Computed values

| formula | symmetry | system | functional | remark | result |
|---|---|---|---|---|---|
| Mg-substituted GaAlAs₂ (P-4m2, 6.25% of Al atoms replaced, dopant density 6.8×10²⁰ cm⁻³) | - | ordered-alloy model without spin-orbit coupling, periodic arrangement of neutral dopant atoms, undoped bulk r2SCAN cell dimensions | LAK on r2SCAN geometries | not checked against measurements | no. of itinerant holes per dopant atom 1 |
| gallium phosphide (GaP) | - | Nb replacing Ga, charge +1, spin 1/2, about D2d symmetry, nucleus: Nb with 4 P at 2.42 Å, part of the defect and with the most spin | r2SCAN on HSE06 geometries | not checked against measurements | nuclear quadrupole coupling constant for niobium-93 -39.4 MHz |
| a-In–Ga–Zn–O with cation ratio In:Ga:Zn = 3:1:1 | - | O atom (bonded to 1 In and 2 Zn; to 2 In and 2 Zn without the defect; 2.84 Å from the defect) at an O vacancy with one H 3.9 Å away (charge +1; as H on metal; the missing O was bonded to 1 In and 3 Zn; the metals nearest to the vacant site are Zn at 2.0 Å, Zn at 2.1 Å, Zn at 2.4 Å, In at 2.5 Å and In at 3.0 Å) | LAK on r2SCAN geometries | such values missed their lab check; a learned potential made the glass; the sign means little, as η is near 1 | ¹⁷O C_Q -2.62 MHz |
| RuH(PF₃)₄* → Ru(PF₃)₄* + H* on Al/Ru-terminated RuAl(110) | - | - | harmonic transition-state theory on RPBE//rev-vdW-DF2 | the barrier may be too low, as DFT didn't follow the whole path | log10 of the forward rate constant in s⁻¹ at 200 °C 10.6; log10 of the forward rate constant in s⁻¹ at 300 °C 11.0; log10 of the forward rate constant in s⁻¹ at 400 °C 11.3; 300 °C reverse rate constant per site at unit coverages, log10(k/s⁻¹) 6.8 |
| Ta(CH₃)₃Cl₂* → Ta(CH₂)(CH₃)₂Cl₂* + H* step on Al-terminated Al₃Ta(110) at a C₂H₅ precoverage of 5.0 nm⁻² | - | 1.4 nm² of surface per periodic cell | harmonic transition-state theory on r2SCAN+rVV10//rev-vdW-DF2 | the same calculation in rev-vdW-DF2 missed its lab check on clean surfaces' barriers; the layer rearranges into a higher form than its reference, and a lower one may exist; a lower path may have been missed; may be too fast, as any rise to the separated fragments isn't counted | log10 of the forward rate constant in s⁻¹ at 200 °C -8.0; log10 of the forward rate constant in s⁻¹ at 300 °C -4.6; log10 of the forward rate constant in s⁻¹ at 400 °C -2.2; log10 of the probability of reaction per impinging gas molecule at 300 °C, provided the layer does not block it -18.0 |
| In-Zn-O in the amorphous phase (In:Zn at. ratio 1:3) | - | O atom (neighbours Zn at 1.90 Å (which has 4 O), Zn at 2.02 Å (4 O), Zn at 2.04 Å (4 O), In at 2.07 Å (5 O); 2.38 Å from the defect) at an O vacancy (charge +2; the missing O was bonded to 2 In and 2 Zn; nearest metals Zn at 2.3 Å, Zn at 2.4 Å, In at 2.5 Å, In at 2.6 Å and Zn at 2.9 Å) | r²SCAN | such values missed their lab check; a learned potential made the glass | ¹⁷O C_Q -2.05 MHz; asymmetry parameter of the nuclear quadrupole interaction 0.47 |
| gas-phase dissociation TaCl5(NCMe)⁻ → TaCl4(NCMe)⁻ (rearranged) + Cl | - | NCMe: acetonitrile | ωB97M-V//ωB97X-D3(BJ) | not checked against measurements; the ion may have a lower form | energy change on dissociation at 0 K 3.06 eV |
| Zn cluster (n = 6) deposited on α-cristobalite SiO₂(101) with 4.9 Q³ (single) silanols per nm² | - | prior to any reaction with the substrate | r2SCAN+rVV10 | this method missed its lab check; the flat form isn't level | energy of the non-flat (heaped or upright) geometry referenced to the flat-lying geometry -0.27 eV |
| zirconium disilicide (ZrSi₂) | Cmcm, No. 63 | Al replacing Zr, chemical-potential range limited by precipitation of the pure elements or by vacancies forming spontaneously, without other compounds as competing phases | PBEsol on r2SCAN geometries | not checked against measurements | Al impurity formation energy in the Zr-rich limit, referenced to bulk Al 3.92 eV; Al impurity formation energy in the Si-rich limit, referenced to bulk Al 1.64 eV |
| bare wurtzite ZnO(10-10) | - | F atom (bonded to 2 Zn of the surface) of the adsorbed product of the step WF6 → WF5* + F*, coverage 0.75 per nm² | r2SCAN+rVV10 | the product may have lower forms | distance from F to the nearest surface Zn atom 1.90 Å; longest F–Zn(surf) bond length 2.09 Å; height above the topmost non-hydrogen atom of the adsorbate-free surface 1.4 Å |
| Ni2Si | Pnma | V migration by the vacancy mechanism, on Ni's site, paired with a vacancy of Ni, axes b < a < c | r²SCAN | not checked against measurements | Eb(solute–vacancy), with Eb > 0 for attraction 0.19 eV |
| isolated slab with 5 metal-atom layers built from bulk P42/nmc Hf₀.₅Zr₀.₅O₂ in the (101) orientation | - | Miller indices referred to a 3.6 × 3.6 × 5.2 Å cell, alternating Hf and Zr planes, 1 O each replaced by 2 Cl per surface per 45 Å² cell | one-shot HSE06 on r2SCAN+rVV10 orbitals and geometries | not checked against measurements; the bare film is only metastable | energy of the exchange reaction between the bare film and HCl, evolving H₂O, per O replaced by 2 Cl (negative if exothermic) -2.025 eV; ΔIP vs. bare film (bulk VBM reference, mean of both surfaces) 1.09 eV |
| SiH3 adsorbed on Co/Si-terminated CoSi(100) precovered with 4.3 PF3 per nm² | - | 1.17 nm² cell | rev-vdW-DF2 | - | net Bader charge of the adsorbate 0.15 e; adsorption-induced work function shift Δφ -0.05 eV; largest harmonic frequency of the adsorbed species 2235 1/cm |
| In-Ga-O in the amorphous phase (In:Ga at. ratio 3:1) | - | O atom (bonded to 2 In and 2 Ga; 3.93 Å from the defect) at an O vacancy holding one H (charge +1; as H on metal; the missing O was bonded to 4 In; nearest metals In at 2.0 Å, In at 2.2 Å, In at 2.4 Å, In at 2.6 Å and In at 3.3 Å) | LAK on r2SCAN geometries | such values missed their lab check; a learned potential made the glass | ¹⁷O C_Q 3.22 MHz |
| Al₇N₈Sc | Cm, No. 8 | Pd interstitial, alloy with ordered site occupancies | G0W0@r2SCAN + r2SCAN relaxation energies | a lower state may be missing; not converged with the cell's size; less sure for a partly filled d or f shell; a charge may not be stable; the host's gap may be too narrow; not checked against measurements | (−1/0) thermodynamic transition level above the valence band edge 5.62 eV; (−2/−1) thermodynamic transition level above the valence band edge 5.56 eV |
| PH surface species on tetragonal MoSi₂(110) with Mo and Si in the outermost layer | - | - | rev-vdW-DF2 | - | net Bader charge of the adsorbate -1.02 e; work function change upon adsorption at one adsorbate per 1.25 nm² -0.15 eV; largest harmonic frequency of the adsorbed species 2226 1/cm |
| single Cs atom on suspended single-layer 1H-MoTe₂ with one V_Te in the top face | - | relaxed adsorption geometry, approach from above, periodic sheet of 62 atoms | r2SCAN+rVV10 | - | HOMO energy relative to the vacuum level on the atom's side -4.06 eV; LUMO level, with the atom-side vacuum level as zero -3.38 eV |
| In-Ga-O in the amorphous phase (In:Ga at. ratio 1:5) | - | O atom (bonded to 1 In and 2 Ga; 2.38 Å from the defect) at an O vacancy with one H 2.9 Å away (charge -1; as H on metal; the missing O was bonded to 4 Ga; the metals nearest to the vacant site are Ga at 1.4 Å, Ga at 1.5 Å, Ga at 2.4 Å, Ga at 3.5 Å and Ga at 3.8 Å) | LAK on r2SCAN geometries | such values missed their lab check; a learned potential made the glass; metals trap two of the electrons, and in HSE06 such forms are almost never as stable as charge +1 | ¹⁷O C_Q 4.46 MHz |
| clean (010) surface of β-Ga₂O₃ | - | Hf atom (bonded to 4 Cl, and to 2 O of the surface) of intact adsorbed HfCl4, coverage 0.73 × 10¹⁴ cm⁻² | HSE06 ΔSCF on r2SCAN+rVV10 geometries | not checked against measurements; the surface is metastable, as it has a lower form; at best metastable, as a reacted form is lower; a bond of the surface opens; less sure for a transition metal in a compound | EB(Hf 4f7/2) − EB(Hf 4f7/2 of Hf bonded to 4 Cl in gas-phase HfCl₄) -1.16 eV |
| product complex of the gas-phase ligand exchange Ir(acac)(cod) + AlCl3 → Ir(cod)Cl + Al(acac)Cl2 | - | singlet; acac: acetylacetonate, cod: 1,5-cyclooctadiene | r2SCAN-D4//ωB97X-D3(BJ) | not checked against measurements | ΔH(298 K) relative to separated reactants -180.8 kJ/mol |
| otherwise H-covered 2×1 surface of 3C-SiC(001) | - | reaction C2H4(g) → C2H4* (addition to dangling bonds; one C atom bonds to the bare site) at a bare Si atom, adjacent Si-H group, surface supercell of 1.52 nm² | rev-vdW-DF2//r2SCAN+rVV10 | not checked against measurements | adsorption energy before reaction (negative if bound) -0.19 eV; product energy referenced to the separated reactants -0.64 eV |
| aqueous Si(OSiH₃)(OH)₂-OH + H₃PO₄ + H₃O⁺ reaction (Si–O cleavage, SiO₂ cluster model) | - | associative route in 1 M pre-associated etchant with 3 extra explicit solvent waters | ωB97M-V/C-PCM//B3LYP-D4 | this method missed its lab check | Gibbs free energy barrier at 25 °C (largest rise from the reactants or any preceding minimum) 73.2 kJ/mol; lg(k/s⁻¹) per bond from Eyring theory at 25 °C and c(preassociated etchant) = 1 mol/L 0.0 |
| silicon (amorphous, hydrogenated, 10 at.% H, cell formula H₁₂Si₁₀₈) | - | reaction Si-Si + HBr → Si-Br + H-Si of one molecule with one Si-Si bond, one 2.29 Å bond taken as representative, with the attacked Si bonded to 1 H and 3 Si and the leaving Si bonded to 4 Si at angles of 103°, 113° and 123° to the bond | r2SCAN on r2SCAN+rVV10 geometries | barely checked against measurements; a learned potential made the glass; some cells of the glass have a lower form; probably about 0.2 eV too low, to judge by coupled cluster on molecules; the attacked bond doesn't fully break | energy of the transition state with respect to the separated reactants (free molecule and glass) 1.51 eV |
| Si(111), with one H on each top Si atom | - | ordered monolayer of the alkene C9H10 (Si-H* + R-CH=CH2 → Si-CH2CH2R*, R = benzyl), 5.21 molecules per nm², 2 per cell | BEEF-vdW on rev-vdW-DF2 geometries | this kind of calculation missed its lab check; such changes were mostly too negative | work function change upon coating (vacuum level shift, no band bending) -0.76 eV |
| V_O near the orthorhombic HfO₂(100)/amorphous Al₂O₃ interface | - | 0.7 Å into the amorphous Al2O3 from interface 1, total charge +1, reaction: H in the O vacancy → the vacancy + H on a nearby anion | HSE06 | one path at one site in one model; an end point may not be fully relaxed; the path dips below its end; the products have a lower arrangement; not checked against measurements | reverse reaction barrier 0.07 eV; EFS − EIS 3.46 eV |
| gaseous IrO4 | - | name: iridium tetroxide | G0W0@ωB97X-D3(BJ)//ωB97X-D3(BJ) | not checked against measurements | EB of occupied level 7 (numbered from the HOMO, degenerate levels grouped) 15.2 eV; EB of occupied level 8 (numbered from the HOMO, degenerate levels grouped) 17.3 eV; EB of occupied level 9 (numbered from the HOMO, degenerate levels grouped) 17.7 eV; EB of occupied level 10 (numbered from the HOMO, degenerate levels grouped) 18.0 eV; EB of occupied level 11 (numbered from the HOMO, degenerate levels grouped) 18.2 eV; EB of occupied level 12 (numbered from the HOMO, degenerate levels grouped) 30.6 eV |
| a-In–Ga–Zn–O with cation ratio In:Ga:Zn = 1:1:2 | - | O atom (bonded to 1 In, 1 Ga and 1 Zn; 3.71 Å from the defect) at interstitial H (charge -1; as a hydroxyl; nearest metals Ga at 2.3 Å, Zn at 2.5 Å, Ga at 2.5 Å, Ga at 2.8 Å and Zn at 3.0 Å) | LAK on r2SCAN geometries | such values missed their lab check; a learned potential made the glass; metals trap two of the electrons, and in HSE06 such forms are almost never as stable as charge +1; includes a lasting rearrangement of the glass; the sign means little, as η is near 1 | ¹⁷O C_Q 5.25 MHz |
| Al₃Ni₂ | P-3m1, No. 164 | Ir replacing Ni | optB86b-vdW on r2SCAN geometries | not checked against measurements | defect formation energy of dissolved Ir, chemical potentials fixed by bulk Ir and bulk Ni -0.36 eV |
| cleavage of the Si–Si bond in the Si cluster model Si(SiH₃)F₂-SiH₃ by aqueous HF₂⁻ | - | +1 explicit H2O, [etchant] = 1 M, associative route | LC-ωPBE-D3(BJ)/SMD//B3LYP-D4 | this method missed its lab check; with so few waters the separated reactants lie too high, so the etchant seems too reactive | Gibbs free energy of association of the separated reactants into the reactant complex at 25 °C 31.3 kJ/mol; relative Gibbs energy of intermediate 1 (adduct, 25 °C, separated reactants = 0) 3.7 kJ/mol; ΔG(separated reactants → TS2) for Si–Si bond cleavage at 25 °C 77.7 kJ/mol; G_rel of intermediate 2 after bond scission and attachment of a new group to the center (25 °C, reference: separated reactants) 73.4 kJ/mol; ΔG of the product complex vs. separated reactants (25 °C) -127.5 kJ/mol |
| β-Si₃N₄ (0001) facet functionalized with NH₂ at 6.0/nm² and NH at 6.0/nm² | - | C atom (in a molecule with no bond to the surface; bonded to H, C and 2 Co) of intact adsorbed dicobalt hexacarbonyl tert-butylacetylene, coverage 0.67 × 10¹⁴ cm⁻² | r2SCAN ΔSCF on r2SCAN+rVV10 geometries | not checked against measurements; less sure, as electrons probably drifted into a level that the hole pulls down | core-level C 1s binding-energy shift (relative to C bonded to H, C and 2 Co in gaseous CCTBA) -1.14 eV; final-state (screening) part of the C 1s shift (relative to C bonded to H, C and 2 Co in gaseous CCTBA) -0.80 eV |
| monoclinic zirconium dioxide | P2₁/c, No. 14 | N replacing O adjacent to La replacing Zr, charge -1, spin 1/2, on the O site with 4 Zr at a mean 2.21 Å, about C1 symmetry, nucleus: O with 3 Zr at 2.05 to 2.17 Å, 2.85 Å from the atom with the most spin | HSE06 | this charge is never the stable one | isotropic ¹⁷O HFCC -6.95 MHz; axial component of the ¹⁷O hyperfine tensor, (A∥ − A_iso)/2 -4.75 MHz; e²qQ/h for ¹⁷O -0.62 MHz; nuclear quadrupole coupling asymmetry η 0.28; Voronoi spin population of the atom 0.028 electrons; local s-channel spin population (PAW-sphere projection) 0.001 electrons |
| In-Ga-O in the amorphous phase (In:Ga at. ratio 2:1) | - | In atom (bonded to 5 O; 2.72 Å from the defect) at an O vacancy with one H 2.8 Å away (charge -1; as H on metal; the missing O was bonded to 2 In and 2 Ga; the metals nearest to the vacant site are In at 1.8 Å, Ga at 1.9 Å, In at 2.2 Å, Ga at 2.5 Å and Ga at 3.6 Å) | HSE06 on r2SCAN geometries | such values missed their lab check, which had only other elements; a learned potential made the glass; metals trap two of the electrons, and in HSE06 such forms are almost never as stable as charge +1; includes a lasting rearrangement of the glass | C_Q(¹¹⁵In) 302 MHz |